Simulation summary

[RPBE] CoSi2 (cobalt disilicide) (No. 225), rhodium interstitial (remark: not checked against measurements): formation energy relative to the most stable Rh site in the extreme Co-rich limit, where a native defect has zero formation energy = 0.18 eV, formation energy relative to the most stable Rh site in the extreme Si-rich limit, where a native defect has zero formation energy = 1.08 eV, E_f − E_f,min for Rh sites at mid-range chemical potentials = 0.63 eV
[RPBE] NiAl (Pm-3m), Rh on Al's site (remark: not checked against measurements): formation energy relative to the most stable Rh site in the extreme Ni-rich limit, where a native defect has zero formation energy = 0.58 eV, formation energy relative to the most stable Rh site in the extreme Al-rich limit, where a native defect has zero formation energy = 2.40 eV, E_f − E_f,min for Rh sites at mid-range chemical potentials = 1.49 eV
[DFT (PBEsol)] Al3Sc (scandium trialuminide) (No. 221), rhodium substitutional on aluminum (remark: not checked against measurements): formation energy relative to the most stable Rh site in the extreme Al-rich limit, where a native defect has zero formation energy = 0.38 eV, formation energy relative to the most stable Rh site in the extreme Sc-rich limit, where a native defect has zero formation energy = 0.00 eV, E_f − E_f,min for Rh sites at mid-range chemical potentials = 0.00 eV